Calculated properties

Task: estimate the RPBE ΔSCF on r²SCAN+rVV10 geometries result for a surface Ir atom (bonded to 9 Ir, and to Si of the adsorbate; 0.1 Å above the adsorbate-free surface's top heavy atom) beside reacted SiH3 (split into SiH (on Ir) and 2 × H (on Ir)) on uncovered (111) face of iridium (adsorption density 0.98 nm⁻²) (remark: its lab check passed, but had no case like this; other products may be lower).
Answer: Fermi-referenced Ir 4f7/2 XPS binding energy calibrated to a single measured peak 60.44 eV and ΔE$_{B}$(Ir 4f7/2) relative to the substrate line -0.37 eV